DFT results

Au1 Bi1 O2(1 1 0) surface (space group P21/m), t_film = 9.2 Å by r2SCAN+D3(BJ) -> calculated direct gap E_g,dir 1.716 eV
ThNI (space group P4/nmm), sheet, 2 layers by r2SCAN+D3(BJ) -> calculated direct gap E_g,dir 3.147 eV